{"compound": "CsCl-type GdCd", "space_group": "Pm-3m", "system": "(111) surface, ending in half a plane of Cd over Gd", "method": "r2SCAN", "tensile surface stress averaged over directions [N/m]": 0.9}
{"compound": "Lu2In", "space_group": "#194", "system": "(10-10) surface, LuIn-terminated, with 2 Lu beneath", "method": "r2SCAN", "tensile surface stress averaged over directions [N/m]": 1.5}